First-principles data

When ordered In0.6Ga0.4N [I-4m2] is calculated with DFT-r2SCAN, the hole mass (harmonic mean over directions) is 0.145 m_e.

When NaCaBi [F-43m] is calculated with DFT (LDA), the hole mass (harmonic mean over directions) is 1.693 m_e, the shear modulus (Hill average) is 15.02 GPa, the Young's modulus (Hill average) is 38.44 GPa, the elastic constant C11 is 50.46 GPa and the elastic constant C12 is 18.43 GPa.

We ran DFT (LDA) on ordered Mg0.75Cd0.25O [C2/m] and found that its hole mass (harmonic mean over directions) is 1.216 m_e.

We ran r2SCAN+rVV10 on SnPb5S4Se2 [P-3m1] (remark: doubtful) and found that its hole mass (harmonic mean over directions) is 0.111 m_e.

We ran HSE06+D3(BJ) on SbSeS [Cm] (remark: doubtful) and found that its hole mass (harmonic mean over directions) is 0.522 m_e.

We ran DFT-PBEsol on the scandium indium yttrium nitride Sc2InYN4 [Cmmm] (remark: doubtful) and found that its hole mass (harmonic mean over directions) is 0.422 m_e.

When Ga2MgGeN4 [Pm] is calculated with DFT (LDA), the hole mass (harmonic mean over directions) is 1.214 m_e.

We ran DFT-r2SCAN on SrPbC4N4S4 [C2] (remark: doubtful) and found that its hole mass (harmonic mean over directions) is 1.136 m_e.

When ordered Ba0.5Sr0.5CaOS [P3m1] is calculated with DFT-r2SCAN (remark: doubtful), the hole mass (harmonic mean over directions) is 7.438 m_e.

We ran DFT-r2SCAN on the cesium gold zinc selenide CsAuZnSe2 [Cmme] and found that its hole mass (harmonic mean over directions) is 0.717 m_e.

When SnK2BrI3 [Immm] is calculated with DFT-PBEsol, the hole mass (harmonic mean over directions) is 0.103 m_e.

We ran TASK on Co2AgBO4 [I-42m] (remark: not the ground state) and found that its hole mass (harmonic mean over directions) is 2.780 m_e and its largest spin moment on one atom is 2.647 μB.

When ordered Mg0.4Cd0.2Zn0.4Se [I-4m2] is calculated with DFT-PBEsol, the hole mass (harmonic mean over directions) is 0.347 m_e, the shear modulus (Hill average) is 19.14 GPa, the Young's modulus (Hill average) is 51.41 GPa, the elastic constant C11 is 86.57 GPa and the elastic constant C12 is 29.40 GPa.

When the magnesium titanium fluoride MgTiF6 [C2/m] is calculated with DFT-HSE06 (remark: doubtful), the hole mass (harmonic mean over directions) is 3.056 m_e.

When Ca3SSe2 [Immm] is calculated with TASK, the hole mass (harmonic mean over directions) is 0.573 m_e.

When the barium molybdenum oxide Ba3MoO6 [C2/m] is calculated with DFT-PBEsol, the hole mass (harmonic mean over directions) is 1.767 m_e, the shear modulus (Hill average) is 22.05 GPa, the Young's modulus (Hill average) is 61.56 GPa, the Poisson's ratio (Hill average) is 0.396 and the longitudinal speed of sound in a polycrystal is 4.585 km/s.

When Zn2MgS2Te [P3m1] is calculated with DFT-PBEsol, the hole mass (harmonic mean over directions) is 0.266 m_e, the shear modulus (Hill average) is 24.12 GPa, the Young's modulus (Hill average) is 63.67 GPa, the elastic constant C11 is 98.79 GPa and the elastic constant C12 is 42.46 GPa.

When the Mg-Ti-Ir-Ga compound MgTiIrGa [F-43m] is calculated with DFT (LDA), the hole mass (harmonic mean over directions) is 0.696 m_e.

We ran DFT-PBEsol on the cadmium mercury telluride Cd5HgTe6 [P31m] and found that its hole mass (harmonic mean over directions) is 0.122 m_e, its shear modulus (Hill average) is 13.69 GPa, its Young's modulus (Hill average) is 36.96 GPa, its elastic constant C11 is 60.48 GPa and its elastic constant C12 is 34.28 GPa.

We ran DFT-r2SCAN on the cesium potassium copper arsenide CsK2Cu3As2 [R-3m] and found that its hole mass (harmonic mean over directions) is 0.742 m_e, its highest zone-centre vibration of the computed cell is 289.0 cm⁻¹ and its energy of mixing from K3Cu3As2 and Cs3Cu3As2 in the R-3m structure is -19.04 meV/atom.

We ran DFT (LDA) on the potassium lithium zirconium fluoride KLiZrF6 [P312] (remark: doubtful) and found that its hole mass (harmonic mean over directions) is 6.055 m_e.

When LiLuSi2O6 [R-3] is calculated with DFT-PBEsol, the hole mass (harmonic mean over directions) is 1.688 m_e, the shear modulus (Hill average) is 94.59 GPa, the Young's modulus (Hill average) is 234.4 GPa, the elastic constant C11 is 321.4 GPa, the elastic constant C12 is 76.69 GPa and the elastic constant C13 is 46.86 GPa.

When the sodium aluminum hafnium oxide NaAlHf2O6 [R3] is calculated with HISS+SOC (remark: doubtful), the hole mass (harmonic mean over directions) is 1.444 m_e.

When Sr3VBiO8 [R3m] is calculated with TM (remark: doubtful), the hole mass (harmonic mean over directions) is 4.609 m_e.

When LaSi2NbO8 [I-4] is calculated with r2SCAN+rVV10, the hole mass (harmonic mean over directions) is 1.191 m_e.

We ran r2SCAN+SOC on Mg2Hg3S4Se [R3m] and found that its hole mass (harmonic mean over directions) is 0.249 m_e.

We ran r2SCAN+rVV10 on ordered In0.6Ga0.2Al0.2As [R3m] (remark: doubtful: the gap is so narrow that the bands may be inverted) and found that its hole mass (harmonic mean over directions) is 0.073 m_e.

When ordered AgAlSeTe0.5S0.5 [P1] is calculated with rev-vdW-DF2 (remark: doubtful), the hole mass (harmonic mean over directions) is 1.022 m_e.

When MgCaPH [R-3m] is calculated with DFT-r2SCAN, the hole mass (harmonic mean over directions) is 0.429 m_e.

When Zn2CaCs2Se3S [Cm] is calculated with PBEsol+D3(BJ) (remark: doubtful), the hole mass (harmonic mean over directions) is 0.633 m_e.

When Cd3GeI8 [R-3m] is calculated with TPSS, the hole mass (harmonic mean over directions) is 1.091 m_e.

We ran DFT-PBEsol on NaGe2H3O5 [P1] (remark: doubtful) and found that its hole mass (harmonic mean over directions) is 2.332 m_e.